1. Zn2Cd2SeTe3 (space group Pmm2): MS2 (remark: doubtful: it includes the strain energy of another functional's geometry) ΔE_f -0.43 eV/atom